Computed values

Calculations on tricarbonyl(2,3-dimethylbutadiene)ruthenium adsorbed on a full inhibitor layer of pyridine (bound by pyridine → pyridine*; 2.5 per nm²) on clean (0001) facet of Ru (at a gas pressure of 10 Pa, in a 1.57 nm² simulation cell) with transition-state theory on r2SCAN+rVV10 (remark: not checked against measurements; it binds more strongly between the inhibitors; with estimated vibrations) yield a log10 of the equilibrium fractional coverage by the intact molecule, ignoring reactions (250 °C) of -8.0.
Calculations on SiBr4 adsorbate on NH2/NH-terminated β-Si3N4(0001) (6.0 NH2 nm⁻², 6.0 NH nm⁻²) (0.67 intact molecules per nm²) with r2SCAN+rVV10 (remark: not checked against measurements) yield an adsorption energy (negative if bound) of -0.43 eV.
With a collision-limit estimate on PBE0-D3(BJ), we obtain for the gas-phase reaction TaF4(NMe2) → TaF3(NMe2) + F (remark: not checked against measurements) a log10 of an upper bound on the high-pressure rate constant in s⁻¹ (200 °C) of -45.4, a log10 of an upper bound on the high-pressure rate constant in s⁻¹ (300 °C) of -34.5 and a log10 of an upper bound on the high-pressure rate constant in s⁻¹ (400 °C) of -26.7.
Calculations on AlMe2Cl adsorbed on bare monoclinic HfO2(-111) (0.76 intact molecules per nm²) with ωB97M-V//r2SCAN+rVV10 (remark: not checked against measurements; counts from the monomer, though the vapour can be largely dimers) yield an adsorption energy (negative if bound) of -3.00 eV.
With rev-vdW-DF2, we obtain for H2 on Al-terminated RuAl(100) (remark: this method missed its lab check) an adsorption energy (negative if bound) of -0.05 eV.
Calculations on a N dopant on an O site in bixbyite In2O3 [No. 206] (charge 0, spin 1/2, about C1 symmetry, nucleus: In with 1 N at 2.13 Å and 5 O at 2.17 to 2.25 Å, 2.13 Å from the atom with the most spin) with DD-PBE0 on HSE06 geometries (remark: the isotropic part lacks core polarization) yield an isotropic ¹¹⁵In hyperfine coupling a of -191 MHz and an axial ¹¹⁵In hyperfine coupling b (A∥ = a + 2b) of -1.64 MHz.
With DFT (LDA), we obtain for wurtzite AlN with In on 8.33% of the cation sites ((0001) film at +3% biaxial strain, one quasi-random Al44In4N48 cell, uniform polarization reversal through the layered hexagonal structure) (remark: the same calculation in r2SCAN+rVV10 missed its lab check; real films switch at far lower fields) an intrinsic coercive field from the path's steepest slope (forward) of 24.6 MV/cm and an intrinsic coercive field from the path's steepest slope (backward) of 24.5 MV/cm.
Calculations on the reaction Hf(NMe2)4 → Hf(NMe2)3* + NMe2* (Hf(NMe2)4 = tetrakis(dimethylamido)hafnium) on clean (110) facet of Mo (at a gas pressure of 10 Pa, in a 1.12 nm² simulation cell) with transition-state theory on r2SCAN+rVV10 (remark: this method missed its lab check on sticking probabilities; a higher saddle may lie on the way; with estimated vibrations) yield a log10 of the prefactor of the reaction from the adsorbed state in s⁻¹ (250 °C) of 13.1 and a log10 of the rate constant of the reaction from the adsorbed state in s⁻¹ (250 °C) of 8.1.
Calculations on the gas-phase dissociative ionization e⁻ + AlH2(NMe2) → AlH(NMe2) + H⁺ + 2 e⁻ with r2SCAN-D4//ωB97X-D3(BJ) (remark: not checked against measurements) yield a thermochemical threshold energy at 0 K of 17.07 eV.
Calculations on gaseous Sn(NEtMe)4⁺ (doublet, cation of: tetrakis(ethylmethylamido)tin) with ωB97X-D3(BJ) yield a shortest Sn-N distance (center to ligand) of 1.986 Å, a longest Sn-N distance (center to ligand) of 2.196 Å, a smallest N-Sn-N angle of 96 degrees and a largest N-Sn-N angle of 121 degrees.
Calculations on a C atom (in C9H22N3, which has no bond to the surface; bonded to 3 H and C; one of 4 alike) of reacted N,N'-diisopropyl-N'',N''-dimethylguanidine (turned into C9H22N3 (with H from the slab, with no bond to the surface)) on hydroxylated α-cristobalite SiO2(101) (single silanols, 4.9 OH/nm²) (adsorbate coverage of 0.61 per nm²) with PBEsol ΔSCF on r2SCAN+rVV10 geometries (remark: its lab check passed, but had no case like this; other products may be lower) yield a core-level C 1s binding energy (from the vacuum level of the adsorbate-free surface, calibrated to one measured line) of 290.82 eV.
With RPBE, we obtain for the hcp Ru(0001) / about 10 Å of melt-quenched Ta3SiN2 / hcp Ru(0001) junction (lowest-energy of 3 small samples, layers listed bottom to top, close-packed rows parallel) (remark: the same calculation in r2SCAN missed its lab check; a learned potential made the glass) a rigid work of separation (at the weakest rigid cut) of 3.98 J/m², a relaxed work of separation (at the weakest rigid cut) of 3.58 J/m², a rigid work of separation (between the lower Ru and the Ta3SiN2) of 3.98 J/m² and a rigid work of separation (between the Ta3SiN2 and the upper Ru) of 4.39 J/m².
Calculations on substitutional F on the O site at the (101)-oriented head-to-tail 90° domain wall of tetragonal PbTiO3 (q = +1, defect site (0, 0.5, 0.5) in the nonpolar parent cell, 89 Å² of wall per defect) with PBEsol on r2SCAN+rVV10 geometries (remark: not checked against measurements; the periodic cell distorts the wall's potential step; uncorrected for its images' field, which can attract the wall; a lower bound) yield a highest overall climb for the wall to pass the defect (easier direction) of 0.076 eV and a highest overall climb for the wall to pass the defect (harder direction) of 0.107 eV.
Calculations on a defect pair of a C dopant on an Al site and a N dopant on an O site in corundum (Al2O3) (charge -1, spin 1/2, about C1 symmetry, nucleus: O with 1 C at 1.44 Å and 3 Al at 1.94 to 2.13 Å, 1.44 Å from the atom with the most spin) with PBEsol on HSE06 geometries (remark: this charge is never the stable one) yield an isotropic ¹⁷O hyperfine coupling a of -15.7 MHz, an axial ¹⁷O hyperfine coupling b (A∥ = a + 2b) of -10.3 MHz, a quadrupole coupling eQVzz/h of ¹⁷O of -8.20 MHz and a net spin on the atom (in its Voronoi cell) of 0.059 electrons.
With DFT-PBEsol, we obtain for Si at the Σ5 (001) twist grain boundary in fcc Rh (one solute atom per 0.72 nm²) (remark: only its sign in r2SCAN was checked against measurements) a Rice-Wang change in the work of separation per solute atom (negative if embrittling) (solute left where the cleavage finds it) of 0.02 eV.
With DFT-HSE06, we obtain for a defect pair of a P dopant on a Ge site and a Si vacancy defect in zincblende SiGe (an ordered alloy, charge -2, spin 1/2, about Cs symmetry, nucleus: Si with 4 Ge at 2.40 to 2.42 Å, 6.32 Å from the atom with the most spin, mean of 2 alike) a net spin on the atom (in its Voronoi cell) of 0.018 electrons, a net s spin on the atom (in its PAW sphere) of 0.001 electrons and a net p spin on the atom (in its PAW sphere) of 0.007 electrons.